Within r2SCAN ΔSCF, an O atom (neighbours Zn at 1.99 Å (which has 3 O), Zn at 2.05 Å (3 O), In at 2.16 Å (5 O), In at 2.17 Å (5 O); 2.8 Å from the defect) at an O vacancy (charge 0; the missing O was bonded to 1 In and 3 Zn; nearest metals Zn at 1.6 Å, In at 1.6 Å, Zn at 2.3 Å, Zn at 3.0 Å and Zn at 3.1 Å) in a-InGaZnO4 at a low density of 4.75 g/cm³ (remark: not checked against measurements; a learned potential made the glass; includes a lasting rearrangement of the glass) is found to have an O 1s core-level binding energy shift relative to the O average in the defect-free film of 0.10 eV.
Beryllium substituting for silicon (Be_Si) in α-quartz silicon(IV) oxide (P3_221, trigonal) (charge -2, atom: O with 1 Si at 1.55 Å and 1 Be at 1.64 Å, 1.6 Å from the defect) was studied in PBEsol ΔSCF on r2SCAN geometries (remark: such values missed their lab check), where its O 1s core-electron binding energy shift (ΔCEBE) relative to the pristine lattice equals -4.23 eV.